First-principles data

Crystal  System  Method  Indium 5s content of the orbital containing the added electron in the fragmented negative ion [%]  Chlorine 3p content of the orbital containing the added electron in the fragmented negative ion [%]  Indium 5p content of the orbital containing the added electron in the fragmented negative ion [%]  Fraction of the fragmented anion's excess-electron orbital lying outside the occupied free-atom shells [%]  √⟨r²⟩ for the orbital holding the added electron in the fragmented anion [Å]
gaseous InCl3(PH3)  name: trichloro(phosphine)indium  ωB97M-V//ωB97X-D3(BJ)  40  32  20  6  2.1
gaseous InCl3(AsH3)  name: (arsine)trichloroindium  ωB97M-V//ωB97X-D3(BJ)  41  31  19  7  2.2